compound & symmetry & method & theoretical band gap [eV] \\
\hline
N2 Se2 Zn1 Zr2 & R3m & HSE06 & 1.24 \\